DFT results

1. O vacancy near the interface of monoclinic HfO2(001) on amorphous SiO2, within monoclinic HfO2, 5.9 Å away from interface no. 1: hybrid DFT (HSE06) (remark: one site in one model; this method missed its lab check) trap energy above the monoclinic HfO2 valence band, +2/+1 transition 3.57 eV, trap energy above the monoclinic HfO2 valence band, +1/0 transition 4.05 eV, trap energy above the monoclinic HfO2 valence band, 0/-1 transition 5.43 eV, trap energy above the monoclinic HfO2 valence band, -1/-2 transition 5.56 eV